DFT results

Compound & Symmetry & Functional & Result \\
\hline
ZnScInS$_3$ & Cmcm & DFT (r2SCAN) & compression modulus 36 GPa \\
GdScGe$_2$O$_7$ & C2 & DFT (r2SCAN) & energy above the convex hull 3 meV/atom; cohesive energy (E$_{coh}$) 6.02 eV per atom; theoretical density 5.24 g cm⁻³ \\
KMg$_3$Pd(AsO$_4$)$_3$ & C2/c & DFT (r2SCAN) & CBM effective mass 13.00 m_0 \\
GdIrCu & Imma & DFT (r2SCAN) & mean ε2 over 800–2500 nm (interband only, no Drude term) 41 \\
KSnPS4 & P21/c & DFT (r2SCAN) & compression modulus 10 GPa \\
Pb$_2$OSe & Pnma & DFT (r2SCAN) & closest Pb–O contact distance 2.34 Å; closest Pb–Se contact distance 2.86 Å \\
VNiPd$_2$ & I4/mmm & DFT (r2SCAN) & closest Ni–Pd contact distance 2.66 Å; closest V–Pd contact distance 2.66 Å \\
TaVRh & Amm2 & DFT (r2SCAN) & mean ε2 over 800–2500 nm (interband only, no Drude term) 59 \\